Calculations on RuAg₂Cu₃ (P3m1) ((0001) biaxial strain, ε_∥ = +2.4%, ε_⊥ = 0) with r2SCAN (remark: doubtful) yield a net spin moment of 0.2 μB per atom.

With PBEsol, we obtain for TlSbF6 (R-3) a Debye temperature derived from elastic moduli of 156.4 K.

Calculations on V₄Mo₃Mn (P4/mmm) with LDA yield a density of electronic states g(E) within roughly 0.2 eV on either side of the Fermi level of 0.604 states/eV per atom.

With vdW-DF3-opt1, we obtain for CaInI₃ (R3m) a ΔE_f of -1.4 eV atom⁻¹.

Calculations on NaInSe₂ (I4̄2d) with PBEsol yield a theoretical electronic band gap of 1.4 eV.

Calculations on Ti₃VN₄ (Cmmm) (-1.5% biaxial strain parallel to (001)) with PBEsol yield a density of electronic states g(E) within roughly 0.2 eV on either side of the Fermi level of 0.451 states/eV per atom, a strain energy E_s of 8.466 meV per atom and a mean in-plane stress σ_∥ (positive = tensile) of -10.18 GPa.

Calculations on Co₆Pt₂FeNi (Amm2) with PBEsol yield a ΔE_f of 0.0 eV atom⁻¹.

With EAM (force field), we obtain for Cu₂Al₅ (I4/mmm) (-1.5% biaxial strain parallel to (100)) a strain energy E_s of 4.460 meV per atom and a mean in-plane stress σ_∥ (positive = tensile) of -3.289 GPa.